Computed values

crystal	symmetry	case	method	remark	result	observed
ordered Hf0.8Zr0.2S1.6Te0.4	C2/m, monoclinic	two-dimensional structure, 1-layer	rVV10	doubtful: the gap is so narrow that the bands may be crossed or inverted	calculated E_g^dir 0.082 eV	-
RbBaBr3(100) surface	Pmmn, orthorhombic	4.9 Å slab	vdW-DF3-opt2	-	electron affinity χ 2.8 eV	-
ordered KPbAs0.5Sb0.5(11-20) surface	P3m1, trigonal	6.6 Å slab	DFT-LDA	-	calculated E_gap 0.5 eV	-
Au4Ag4Sn(110) surface	I4/mmm, tetragonal	18.9 Å slab	DFT (PBEsol)	doubtful	mean density of states in a window of roughly ±0.2 eV centred on E_F 0.295 states/eV per atom	-
tetragonal YSF(100) surface	-	14.9 Å slab	DFT (PBEsol)	-	electron affinity χ 4.0 eV	-
Rh3Sn4	R-3m, rhombohedral	Cu-on-Rh substitution (Cu_Rh) (next to 2 Rh and 6 Sn), 1 out of 12	HSE06 hybrid DFT	-	energy of substitution 0.7 eV	-
Ti5ZnSb2(101) surface	I4/mcm, tetragonal	4.6 Å slab	PET-OMAD-S (machine-learned potential)	-	surface energy γ 1.5 J/m²	-
Ti3SiO8	P2/m, monoclinic	neutral Ti vacancy (V_Ti) (site 1 of 2), cell size N_atoms = 48	r2SCAN meta-GGA	-	mean radial displacement of the defect's first coordination shell (positive outward) 0.133 Å; max. displacement of host atoms 0.266 Å	-
Ti3W5O16	P1, triclinic	-	SevenNet-0 (machine-learned potential)	doubtful: it relaxed to a cell whose proportions differ from the given one's by over 8%	bulk modulus B_0 160 GPa	-
PbSnPo2(11-20) surface	R-3m, rhombohedral	4.6 Å slab	MS0	-	electron affinity χ 3.8 eV	-
ordered Cd0.125Hg0.5Zn0.375Te	Cmm2, orthorhombic	neutral interstitial Hg (Hg_i), cell size N_atoms = 32	HSE06 hybrid DFT	doubtful	total spin moment m_s of the cell 0.250 Bohr magnetons; largest local magnetic moment (spin contribution) 0.074 Bohr magnetons	-
P2S3	Pnma, orthorhombic	-	rev-vdW-DF2	-	ΔH_f -0.1 eV/atom	P2S3 (phase not stated): formation enthalpy -19.2 kcal/mol (relative to white phosphorus)